First-principles data

| Formula | Case | Functional | Remark | Initial-state Ga 1s core-level shift (CLS) from the mean Ga binding energy in the defect-free film [eV] | Initial-state Ga 1s core-level shift (CLS) from the same atom's binding energy in the pristine structure [eV] |
|---|---|---|---|---|---|
| amorphous InGaZnO4 | Ga atom (bonded to 4 O; 2.87 Å from the defect) at an O vacancy holding one H (charge -1; as H on metal; the missing O was bonded to 2 In and 1 Zn; nearest metals In at 2.0 Å, In at 2.1 Å, Zn at 2.4 Å, Ga at 2.8 Å and Ga at 2.9 Å) | r²SCAN | not checked against measurements; a learned potential made the glass; metals trap two of the electrons, and in HSE06 such forms are almost never as stable as charge +1; without the cell's charged background, about 0.2 eV higher per unit of positive charge; with the core hole its sign may differ | 0.00 | 0.07 |